Computed values

Gd₂BiO₂ (101) with a BaAg₂ (121) overlayer was studied in r2SCAN+rVV10, where its work of separation equals 1.04 J/m², its shortest distance across equals 2.63 Å and its contact potential equals -1.00 eV.
HfSiO₄ (100) with a 1T'-MoTe₂ (001) overlayer was studied in r2SCAN+rVV10 (remark: this method failed a lab check: work of separation), where its work of separation equals 0.32 J/m².
KYS₂ (0001) with a GaGeTe (0001) overlayer was studied in r2SCAN+rVV10, where its work of separation equals 0.21 J/m², its shortest distance across equals 3.74 Å and its interface dipole equals 1.79 eV.
Fm-3m Rh(100) on C2/m Ca3V2O8(100) was studied in r2SCAN+rVV10 (remark: this method failed a lab check: work of separation), where its work of separation equals 1.11 J/m².
TiO₂ (101) [I4₁/amd] with a cubic CdSe (110) overlayer was studied in r2SCAN+rVV10, where its work of separation equals 0.33 J/m², its shortest distance across equals 2.40 Å and its interface dipole equals -0.01 eV.
cubic HfO₂ (110) with a GeS (001) overlayer was studied in r2SCAN+rVV10, where its work of separation equals 1.19 J/m², its shortest distance across equals 1.87 Å and its interface dipole equals 0.73 eV.
Within r2SCAN+rVV10, Fm-3m Au(111) on P4/mbm Ta3B2(110) is found to have a work of separation of 4.18 J/m², a shortest distance across of 2.72 Å and a contact potential of 0.27 eV.
Al (001) on top of C49-type TiSi₂ (010) was studied in r2SCAN+rVV10, where its work of separation equals 2.58 J/m², its work of adhesion (at most twice the metal's surface energy) equals 2.39 J/m², its contact angle equals 0 degrees and its spacing equals 1.61 Å.
Within r2SCAN+rVV10, CuAlSe₂ (103) with a fcc Co (100) overlayer (remark: this method failed a lab check: work of separation) is found to have a work of separation of 1.82 J/m².
Within r2SCAN+rVV10, Bi (0001) with an YP (100) overlayer is found to have a work of separation of 0.53 J/m², a shortest distance across of 3.29 Å and a contact potential of -0.12 eV.
Within r2SCAN+rVV10, Ru (0001) on top of Ta-terminated tungsten carbide-type TaN (101̄2) is found to have a work of separation of 4.89 J/m², a work of adhesion (at most twice the metal's surface energy) of 4.89 J/m², a contact angle of 59 degrees and a spacing of 1.76 Å.
Within r2SCAN+rVV10, 4H SiC (101̄0) with a NiFe₂O₄ (101) [spinel (111)] overlayer is found to have a work of separation of 3.13 J/m², a shortest distance across of 1.66 Å and an interface dipole of -1.12 eV.
Ge₂Sb₂Te₅ (0001) with a FeSe₂ (010) overlayer was studied in r2SCAN+rVV10, where its work of separation equals 0.43 J/m², its shortest distance across equals 2.92 Å and its interface dipole equals 0.55 eV.
Within r2SCAN+rVV10, F-43m ZnSe(110) on Fm-3m MgO(100) is found to have a work of separation of 0.29 J/m², a shortest distance across of 2.91 Å and an interface dipole of 0.37 eV.
CuGaTe₂ (110) with a Cr₂AlC (0001) overlayer was studied in r2SCAN+rVV10 (remark: this method failed a lab check: work of separation), where its work of separation equals 2.48 J/m².
Within r2SCAN+rVV10, ThNiSn (100) with a Ti₅Si₄ (001) overlayer (remark: this method failed a lab check: work of separation) is found to have a work of separation of 3.29 J/m².